- trigonal C2Ca2Ni in P-3m1, #164: DFT-PBEsol (remark: without LO-TO splitting) highest zone-center phonon frequency 1449 cm⁻¹
- Y5GeTe4 in I4/m: PET-OMAD-S (machine-learned potential) (remark: without LO-TO splitting) highest zone-center phonon frequency 210 cm⁻¹
- Hf5NbRh4 in P4/mmm: MACE-MPA-0 (machine-learned potential) (remark: without LO-TO splitting) highest zone-center phonon frequency 217 cm⁻¹
- trigonal Bi2Ge2Se5 in P-3m1, #164: DFT (LDA) (remark: without LO-TO splitting) highest zone-center phonon frequency 192 cm⁻¹
- trigonal Al2Cu3Hf2Ni in P3m1, #156: MACE-MPA-0 (machine-learned potential) (remark: without LO-TO splitting) highest zone-center phonon frequency 323 cm⁻¹
- hexagonal Fe2MnNi in P-6m2, #187: DFT-PBEsol (remark: doubtful; without LO-TO splitting) highest zone-center phonon frequency 308 cm⁻¹
- monoclinic In5N2P3 in Cm, #8: SevenNet-l3i5 (machine-learned potential) (remark: without LO-TO splitting) highest zone-center phonon frequency 447 cm⁻¹
- rhombohedral AsCdISr in R-3m, #166: rVV10 (remark: without LO-TO splitting) highest zone-center phonon frequency 169 cm⁻¹
- tetragonal AlCo8 in I4/mmm, #139: DFT-PBEsol (remark: without LO-TO splitting) highest zone-center phonon frequency 340 cm⁻¹
- orthorhombic N3TaZr in Pnma, #62: DFT-PBEsol (remark: without LO-TO splitting) highest zone-center phonon frequency 756 cm⁻¹
- monoclinic ordered Zr0.6Ti0.4S2 in C2/m, #12: r2SCAN+D3(BJ) (remark: without LO-TO splitting) highest zone-center phonon frequency 374 cm⁻¹
- TaMo2CN2 in P-6m2: DFT-PBEsol (remark: without LO-TO splitting) highest zone-center phonon frequency 683 cm⁻¹
- trigonal IO6PtRb in P312, #149: DFT-PBEsol (remark: without LO-TO splitting) highest zone-center phonon frequency 645 cm⁻¹
- hexagonal BiCsSn in P63mc, #186: DFT-PBEsol (remark: without LO-TO splitting) highest zone-center phonon frequency 145 cm⁻¹
- rhombohedral SbSc2Te in R-3m, #166: PET-MAD-S 1.6 (machine-learned potential) (remark: without LO-TO splitting) highest zone-center phonon frequency 204 cm⁻¹
- Fe2PtNi4 in Cm: EAM (force field) (remark: without LO-TO splitting) highest zone-center phonon frequency 296 cm⁻¹